DFT results

Crystal & Symmetry & Case & Method & Remark & Result \\
\hline
VWRu(100) & P4/nmm & 4.5 Å film & r2SCAN & doubtful & density of electronic states g(E) within roughly 0.2 eV on either side of the Fermi level 0.735 states/eV per atom; spin polarization around the Fermi energy 13.74 %; highest spin magnetic moment among all atomic sites 1.503 μ_B \\
TaNb2Ge2 & P4/mbm & (101) surface, 9.4 Å film & HSE06 & - & density of electronic states g(E) within roughly 0.2 eV on either side of the Fermi level 0.381 states/eV per atom \\
UAsTe & P4/nmm & (100) surface, 10.2 Å film & PBEsol+SOC & - & density of electronic states g(E) within roughly 0.2 eV on either side of the Fermi level 1.974 states/eV per atom; highest spin magnetic moment among all atomic sites 1.594 μ_B; maximum absolute local orbital moment 2.554 μ_B \\
La₂RuPd(110) & Fm3̄m & 10.1 Å film & HSE06 & - & density of electronic states g(E) within roughly 0.2 eV on either side of the Fermi level 0.450 states/eV per atom \\
RhSb & - & thin film exposing the (001) face, about 10 Å thick & PBEsol & doubtful & density of electronic states g(E) within roughly 0.2 eV on either side of the Fermi level 0.429 states/eV per atom \\
Mg₂AuAg(110) & Fm3̄m & 9.2 Å film & r2SCAN & - & density of electronic states g(E) within roughly 0.2 eV on either side of the Fermi level 0.323 states/eV per atom \\
RhPt & P4/nmm & - & PBEsol & - & density of electronic states g(E) within roughly 0.2 eV on either side of the Fermi level 1.535 states/eV per atom; average v_F 3.638 10⁵ m/s \\
SrPdSi₃(100) & I4mm & 8.5 Å film & r2SCAN+SOC & doubtful & density of electronic states g(E) within roughly 0.2 eV on either side of the Fermi level 0.336 states/eV per atom \\
BaPtZnIn(112̄0) & R3m & 9.0 Å film & vdW-DF3-opt2 & doubtful & density of electronic states g(E) within roughly 0.2 eV on either side of the Fermi level 0.615 states/eV per atom \\
CsRbO₂Cl & Cm & - & LDA & - & density of electronic states g(E) within roughly 0.2 eV on either side of the Fermi level 1.838 states/eV per atom \\
ZrCoGe(010) & Pnma & 7.8 Å film & r2SCAN+rVV10 & - & density of electronic states g(E) within roughly 0.2 eV on either side of the Fermi level 0.772 states/eV per atom \\
Cu₂MoCl₆ & R3̄ & 2D form, 1 layer & r2SCAN+D3(BJ) & - & density of electronic states g(E) within roughly 0.2 eV on either side of the Fermi level 0.546 states/eV per atom; spin polarization around the Fermi energy 99.93 %; highest spin magnetic moment among all atomic sites 2.068 μ_B \\
PuGe₃(111) & Pm3̄m & 4.8 Å film & r2SCAN & not the ground state; doubtful & density of electronic states g(E) within roughly 0.2 eV on either side of the Fermi level 0.896 states/eV per atom \\
Zr₂NbPd(110) & P4/mmm & 4.7 Å film & r2SCAN+SOC & doubtful & density of electronic states g(E) within roughly 0.2 eV on either side of the Fermi level 1.221 states/eV per atom \\
strontium monogermanide & - & thin film exposing the (001) face, about 10 Å thick, with Ca for the outermost Sr & PBEsol & - & density of electronic states g(E) within roughly 0.2 eV on either side of the Fermi level 0.424 states/eV per atom \\
Sn₃AsTe₂(001) & C2/m & 6.6 Å film & r2SCAN & - & density of electronic states g(E) within roughly 0.2 eV on either side of the Fermi level 0.370 states/eV per atom \\
Mg3AuAg2 & P4/mmm & - & optB86b-vdW & - & density of electronic states g(E) within roughly 0.2 eV on either side of the Fermi level 0.295 states/eV per atom \\
MgLaAu₄Zn₂ & R3̄m & - & vdW-DF-cx & - & density of electronic states g(E) within roughly 0.2 eV on either side of the Fermi level 0.431 states/eV per atom \\
ScTeSe₄ & C2/m & 2D form, 2 layers & HSE12s+SOC & - & density of electronic states g(E) within roughly 0.2 eV on either side of the Fermi level 0.405 states/eV per atom \\
CuZn₂Al & Pmmn & - & HSE06 & - & density of electronic states g(E) within roughly 0.2 eV on either side of the Fermi level 0.164 states/eV per atom \\
Ti2RuNi2Al5 & P4/mmm & - & r2SCAN+rVV10 & - & density of electronic states g(E) within roughly 0.2 eV on either side of the Fermi level 0.547 states/eV per atom \\
ScCuGe(101̄0) & P6̄2m & 5.6 Å film & HISS & - & density of electronic states g(E) within roughly 0.2 eV on either side of the Fermi level 0.251 states/eV per atom \\
Mn4GeS8 & F-43m & (001) surface, 13.9 Å film & r2SCAN+rVV10 & - & density of electronic states g(E) within roughly 0.2 eV on either side of the Fermi level 0.402 states/eV per atom; spin polarization around the Fermi energy 80.81 %; highest spin magnetic moment among all atomic sites 3.892 μ_B \\
ScAgZn₂(110) & F4̄3m & 11.3 Å film & HSE06 & doubtful & density of electronic states g(E) within roughly 0.2 eV on either side of the Fermi level 0.385 states/eV per atom \\